According to DFT-r2SCAN, In2ZnSiO4 in C2/m (+3% biaxial strain in the (001) plane) has a spectral reflectance at 589 nm of 40.45 %, a n at 589 nm of 2.913, an absorption index k at 589 nm of 2.063, a n at 193 nm of 1.499 and an absorption index k at 193 nm of 0.912.
At the DFT-r2SCAN level, Ru₆CoRh in Pm-3 shows a spectral reflectance at 589 nm of 75.67 %, a n at 589 nm of 2.373, an absorption index k at 589 nm of 5.256, a n at 193 nm of 0.729 and an absorption index k at 193 nm of 2.509.